crystal  case  method  remark  isotropic ²⁹Si hyperfine coupling a [MHz]  axial ²⁹Si hyperfine coupling b (A∥ = a + 2b) [MHz]
elemental silicon  C_{i}–In_{Si} complex, charge 0, spin 1/2, about Cs symmetry, nucleus: Si with 4 Si at 2.32 to 2.36 Å, 3.36 Å from the atom with the most spin, mean of 2 alike  DFT-HSE06  sensitive to the k-mesh; the isotropic part lacks core polarization  -44.2  -5.87